Simulation summary

LDA run on Rb2CuSbCl6 (Fm-3m) finished: electron effective mass = 0.35 electron masses
GGA-PBE run on Hf3N2O3 (Cmcm), -1.5% [100] uniaxial strain finished: electron effective mass = 0.87 electron masses
GGA-PBEsol run on GaInO3 (Cm) finished: electron effective mass = 0.18 electron masses
GLLB-SC run on TiHfGe2O8 (Pm), +1.6% [010] uniaxial strain (remark: doubtful) finished: electron effective mass = 7.35 electron masses